Calculations on a nanosheet of In4 S1 Se2 Te1 with PBE+D3(BJ) (remark: doubtful) yield an E_vac − E_CBM of 4.24 eV. With PBE+D3(BJ), we obtain for ordered Hf₀.₅Zr₀.₅S₂ (C2/m, monoclinic) ((100) biaxial strain, ε = -0.5%) a longest Hf bond length in the first coordination shell of 2.534 Å and a lattice strain perpendicular to the (100) planes of 0.193 %.